DFT results

Crystal, Case, Functional, Remark, "Ea from an Arrhenius fit of the defect diffusivity over 100–400 °C, charge state +2 [eV]", log10 of the Arrhenius prefactor of the diffusivity in cm²/s for charge +2 between 100 and 400 °C
oxygen vacancy point defect in non-crystalline InGaZnO4, 168-atom sample no. 7, HSE06 (relaxed in HSE06) + transition-state theory with r2SCAN prefactors, a learned potential made the glass; not checked against measurements; corrected for the glass's own relaxation, 1.47, -0.5